Simulation summary

antipolar orthorhombic (Pbca) Hf0.5Zr0.5O2 with Sr on 6.25% of the cation sites and compensating vacancies on 3.12% of the O sites, clamped to the polar phase's (111) plane at +2% biaxial strain, in its own lowest orientation, one quasi-random Hf15Zr15Sr2O62 cell by r²SCAN (remark: not checked against measurements) => total energy relative to the ferroelectric orthorhombic (Pca2_1) film -7.1 meV per formula unit
a parallel bilayer of WSi2N4 midway between AbBcBbA BcCaCcB and AbBcBbA CaAbAaC stacking, at +4% biaxial strain, sites lettered from the bottom, anions in capitals by rev-vdW-DF2 (remark: not checked against measurements) => stacking energy relative to AbBcBbA BcCaCcB 16.21 meV per unit cell, perpendicular distance between facing atomic planes of neighbouring layers 3.076 Å
a single Mg adatom on bare cubic TaN(100), distorted by r²SCAN+rVV10 (remark: this method missed its lab check on barriers; the slab's magnetism may be an artefact; a soft, vacancy-free slab, unlike the real crystal) => adatom migration barrier for hopping in the most favorable direction 0.379 eV, activation energy for surface diffusion by hopping, second-lowest-barrier direction 0.460 eV
hydroxylated α-Al2O3(1-102), with 4.1 terminal OH and 4.1 bridging OH per nm², band of the rock of CH3 bonded to Si (mixed with the antisymmetric Si-C stretch of CH3 bonded to Si; the 2nd highest in wavenumber of 3 such; 2 modes per cell) at the reacting site after the step O-H* + SiMe3(NMe2) → O-SiMe3* + HNMe2, 1.2 nm² cell by GGA-PBEsol (remark: not checked against measurements; the product may have lower forms; rough, from few k-points) => sum of the two in-plane components of the infrared intensity per cell 88 km/mol
SiO2 (amorphous, F coverage 4.1 nm⁻²), etch step (*O)2SiF2 + COF2(g) → (*O)SiF3 + *OCOF (COF2 breaking the Si-O back bond; once the site has reacted with 1 HF), at the Si that starts bonded to F at 1.56, F at 1.57, O at 1.60 and O at 1.60 Å, whose 1.60 Å bond breaks, 1.45 nm² cell by HSE06-D3(BJ)//r²SCAN+rVV10 with a CCSD(T) cluster correction (remark: r2SCAN+rVV10 missed its lab check on barriers; one patch of a glass that a learned potential made; one site of one small amorphous model; the surface is metastable, as it has a lower form) => barrier height ΔE‡ above the adsorbed pre-reaction complex 2.20 eV, saddle-point energy relative to the separated-reactant asymptote 1.84 eV, reverse barrier height 2.40 eV, overall energy barrier (largest rise from any state to a later one) 2.20 eV
Ge-I, substitutional copper atom, at the measured lattice, charge -1, spin 1, about C3v symmetry by PBEsol on HSE06 geometries (remark: the ground state is unsure; probably depends on the cell's size; sensitive to the k-mesh) => spin population summed over all Cu atoms 0.21 electrons, spin population summed over all Ge atoms 1.78 electrons
hexagonal GaN, manganese dopant on a gallium site complexed with a fluorine dopant on a nitrogen site, charge -1, spin 5/2, about C1 symmetry, nucleus: Ga with 4 N at 1.92 to 1.95 Å, 3.24 Å from the atom with the most spin by PBEsol on HSE06 geometries (remark: the isotropic part lacks core polarization) => Fermi contact term for ⁶⁹Ga 14.1 MHz, axial hyperfine coupling constant b of ⁶⁹Ga (with A∥ = a + 2b) 0.77 MHz
beta-Ga2O3 (space group C2/m, no. 12), iron dopant on a gallium site complexed with a carbon dopant on an oxygen site, in its lowest form at each charge by HSE06 (remark: the pair may not be bound; the supercell may bias an open shell's anisotropy; not checked against measurements) => slope of the defect formation energy versus biaxial strain in the (001) plane (tensile positive) for charge state 0 -265 meV/%, dE_f/dε (uniaxial stress ∥ [100], tensile ε > 0, q = 0) -116 meV/%
hafnon (HfSiO4), cobalt dopant on a hafnium site, charge +1, spin 3, about C1 symmetry, nucleus: Hf with 8 O at 2.07 to 2.28 Å, 3.87 Å from the atom with the most spin by DD-PBE0 on HSE06 geometries (remark: a lower, rearranged state exists; the ground state is unsure) => N↑ − N↓ in the atom's Voronoi cell -0.011 electrons
amorphous In-Ga-O with In:Ga = 1:2, O atom (bonded to 2 In and 2 Ga; 3.17 Å from the defect) at an O vacancy (charge 0; the missing O was bonded to 3 Ga; nearest metals Ga at 1.6 Å, Ga at 1.7 Å, Ga at 2.3 Å, Ga at 2.9 Å and Ga at 3.1 Å) by HSE06 on r²SCAN geometries (remark: such values missed their lab check; a learned potential made the glass) => ¹⁷O C_Q 2.06 MHz
H interstitial near the Al2O3/Al0.25Ga0.75N(0001) interface, 0.9 Å into the Al0.25Ga0.75N from interface 2, the N face, (000-1), of Al0.25Ga0.75N against Al2O3, bonded to 1 N at charge +1, bonded to 2 Al at charge -1 by HSE06 (remark: one site in one model; shallow levels aren't counted; its depth differs with its charge) => stable charge state at the VBM of Al0.25Ga0.75N 1 e, most stable defect charge when the Fermi energy is at the bottom of the Al0.25Ga0.75N conduction band -1 e
cubic SrTiO3 (Pm-3m) with a 6.25% Ge fraction on the Ti sublattice (1.0×10²¹ cm⁻³), periodic array of neutral dopants, at the undoped r2SCAN lattice, no spin-orbit coupling by r²SCAN (remark: not checked against measurements) => rms electron–impurity matrix element times supercell volume at momentum transfer 0.80 Å⁻¹, 0.09 eV from the band edge 75 eV Å³
surface reaction CCH2CHCC* + O* ⟶ CCHCHCC* + OH* on the Ir(100) slab by RPBE//rev-vdW-DF2 (remark: not checked against measurements) => reaction energy at infinite separation of the adsorbed species -0.08 eV
Ni(iPr-dad)2 adsorbed on Ni/Si-terminated NiSi(111) precovered with 1.3 N(CH3)2 per nm², 1.54 nm² cell, iPr-dad: 1,4-diisopropyl-1,4-diazabutadiene by rev-vdW-DF2 => net QTAIM charge on the adsorbate -0.11 e, change in surface work function after adsorption -1.03 eV, highest harmonic wavenumber of the adsorbate 3093 cm-1
4H-SiC (space group P63mc, no. 186), nitrogen interstitial complexed with a sulfur dopant on a carbon site, 4H polytype, charge -1, on the C site with 4 Si at 1.88 to 1.90 Å, atom: Si with 1 N at 1.76 Å, 3 C at 1.89 to 1.96 Å and 1 S at 2.27 Å, 1.8 Å from the defect by PBEsol ΔSCF on r²SCAN geometries (remark: such values missed their lab check; the frozen core may make Si's shifts 10 to 20% too large) => ΔE_B(Si 2p) relative to the same site in the perfect lattice -0.38 eV, ΔE_B(Si 2p) relative to the perfect-crystal Si site average -0.40 eV
GaSb (space group F-43m, no. 216), in tension along [221], other stresses relaxed by r²SCAN (remark: this method missed its lab check) => theoretical tensile strength, taken at the first true-stress peak 9.79 GPa, ideal strength to Young's modulus ratio 0.102
hexagonal La2O3, nitrogen dopant on an oxygen site, net spin 1 μB at charge 0 and 0 μB at charge -1 by HSE06 (remark: the host also self-traps holes; such values missed their lab check) => PL FWHM (0 K, hole capture, initial charge -1) 0.42 eV
interstitial H in the subsurface of Si-terminated ZrSi2(021), axes c < a < b, 1.6 H atoms/nm², most stable site up to 2.58 Å deep by rev-vdW-DF2 (remark: this method missed its lab check on pure metals) => hydrogen absorption energy E_abs referenced to gas-phase 1/2 H2 (negative values are exothermic) 0.34 eV, energy relative to the H adatom 0.82 eV
a-In–Ga–Zn–O with cation ratio In:Ga:Zn = 3:1:1, O atom (bonded to 2 In and 2 Zn; to 2 In and 1 Zn without the defect; 3.59 Å from the defect) at interstitial H (charge -1; as H on metal; nearest metals Ga at 1.8 Å, In at 1.9 Å, Zn at 3.0 Å, In at 3.4 Å and In at 3.4 Å) by HSE06 on r²SCAN geometries (remark: such values missed their lab check; a learned potential made the glass; usually not the lowest form at this charge) => ¹⁷O C_Q 4.48 MHz
HfZrO4 (space group Pc), Al on Hf's site next to Al on Zr's site, polar orthorhombic phase, Hf and Zr in alternate (001) planes, charge -1, spin 1/2, about C1 symmetry, nucleus: O with 2 Hf at 2.00 to 2.19 Å and 1 Zr at 2.14 Å, 2.69 Å from the atom with the most spin by HSE06 (remark: this charge is never the stable one) => ¹⁷O HFC principal value A_ii (lowest in magnitude) -1.13 MHz, ¹⁷O A-tensor eigenvalue of intermediate magnitude -1.29 MHz, largest-magnitude principal value of the ¹⁷O hyperfine tensor -27.2 MHz, core-polarisation term of the isotropic ¹⁷O HFCC 7.13 MHz
diffusion of the pair of substitutional Cr and a vacancy on Al sites along the Σ3 (111)[1-10] symmetric tilt grain boundary in CsCl-type IrAl by r²SCAN (remark: not checked against measurements) => energy barrier to migration along [1-10] 1.36 eV, energy barrier to migration along [11-2] 1.36 eV, migration barrier along the easiest direction, referenced to bulk -2.20 eV, migration barrier in the easiest direction minus the bulk's, plus the segregation energy -0.69 eV
gas-phase reaction Hf(CH3)2Cp2 + Si(CH3)(OSiH3)3 → Hf(CH3)3Cp + Si(OSiH3)3(cyclo[CHCHCHCHCH]), second reactant: a molecular model of a methyl; surface modeled: a low-k organosilicate by ωB97X-D3(BJ) => activation entropy ΔS‡ at 298 K and 1 bar relative to the separated reactants, singlet path -217.6 J/(mol K), zero-point contribution to the transition-state enthalpy relative to the separated reactants, singlet path 1.9 kJ mol⁻¹
GaAs (111)B (clean, 2x2 reconstruction), neutral O atom on As's site, 1.66 nm² cell by HSE06-D3(BJ)//r²SCAN+rVV10 (remark: r2SCAN+rVV10 missed its lab check; includes a rearrangement of the surface; the dopant has lost some of that site's bonds) => segregation energy from the fifth atomic layer to an adatom's place (negative if favourable) -0.24 eV, segregation energy to an adatom-bearing site of the outermost atomic layer from the fifth (negative values favor segregation) -0.59 eV
gas-phase reaction RhHCl2 → RhCl + HCl by CCSD(T)//PBE0-D3(BJ) (remark: not checked against measurements; a ground state's spin is unsure; spin-orbit coupling is treated only roughly; a large T1 diagnostic; the program warned about an electronic state) => 298 K reaction enthalpy 121.9 kJ mol⁻¹
wurtzite AlN, yttrium dopant on an aluminum site complexed with a gallium dopant on an aluminum site, charge +1, spin 1/2, about C1 symmetry, nucleus: Ga with 4 N at 1.90 to 1.97 Å, part of the defect, 1.97 Å from the atom with the most spin by r²SCAN on HSE06 geometries => ⁶⁹Ga quadrupole coupling constant 23.7 MHz, N↑ − N↓ in the atom's Voronoi cell -0.006 electrons
SiH4(ads) → SiH3(ads) + H(ads) on TaSi2(10-12) (Si termination, I precoverage 6.5 nm⁻²), 1.53 nm² cell by RPBE//rev-vdW-DF2 (remark: the surface itself rearranges; the layer rearranges into a higher form than its reference, and a lower one may exist; an adsorbed state may be short-lived; the barrier may be far too high, as the path may not begin at the reactant's lowest pose; the search may have missed a lower arrangement of the layer; getting through the layer probably has a higher barrier) => E_a of the reverse step, with the products adsorbed apart as the reference 0.47 eV
WOCl4* dissociation into WCl4* and O* on the Si-terminated (112) surface of tetragonal WSi2 with 5.6 preadsorbed I atoms per nm², 1.24 nm² cell by RPBE//rev-vdW-DF2 (remark: the layer has a lower arrangement that the search missed; the barrier may be too high, as the path starts above the reactants' lowest state; the surface itself rearranges; the layer rearranges into a higher form than its reference, and a lower one may exist; may include a further rebuilding of the surface; the clean surface was searched harder than the layer; it binds differently on the clean surface) => transition-state energy relative to that on the clean surface, both referenced to the gas phase 1.80 eV
YAG (Y3Al5O12), carbon dopant on an yttrium site by r²SCAN (remark: this charge state isn't settled) => Bader charge on C for defect charge state q = -4 -0.98 e
oxygen vacancy (V_O) in amorphous indium gallium zinc oxide with In:Ga:Zn = 3:1:2, 168-atom sample no. 3 by DD-PBE0 + transition-state theory with r²SCAN prefactors (remark: a learned potential made the glass; not checked against measurements; corrected for the glass's own relaxation) => log D (base 10, D in cm²/s) at 300 °C with E_F pinned at the CBM and trapping in the 0 charge state -14.0
the gas-phase ion-pair formation e⁻ + Pt(CO)2(py) → Pt(CO)(py)⁻ + CO⁺ + e⁻, py: pyridine by r²SCAN-D4//ωB97X-D3(BJ) (remark: not checked against measurements) => reaction threshold energy from thermochemistry at 0 K 13.77 eV
Si3Ge (P-4m2) with Zn on 2.08% of the Si sites (7.5×10²⁰ cm⁻³), ordered alloy, periodic array of neutral dopants, site beside 2 Si and 2 Ge, at the undoped r2SCAN lattice, a competing form, moved to the site beside 4 Si, site symmetry -42m by r²SCAN (remark: not checked against measurements) => relative energy versus the ground-state form with site point symmetry mm2 0.18 eV, avg. NN bond length at the Zn atom 2.368 Å, displacement of the Zn atom from its ideal lattice site 0.00 Å
gaseous BMe2(SiMe3)⁻, doublet, anion of: dimethyl(trimethylsilyl)borane by ωB97X-D3(BJ) (remark: more diffuse functions might bind the anion more; the ion is at best metastable) => zero-point energy 5.055 eV